ZrNi2SiGe [I4mm, No. 107] (3 + 3 superlattice) was studied in r²SCAN, where its density equals 7.287 g/cm³, its mean distance to the nearest neighbour equals 2.403 Å, its lattice constant a equals 3.792 Å, its lattice constant c equals 29.41 Å, its mean distance from Si to its 5 nearest neighbours equals 2.267 Å and its mean distance from Ge to its 5 nearest neighbours equals 2.329 Å.

Within DFT-LDA, Rb2Al2AsP [P2/c, No. 13] (2 + 2 superlattice) (remark: doubtful: it includes the strain energy of another functional's geometry) is found to have an energy of formation of -0.49 eV per atom.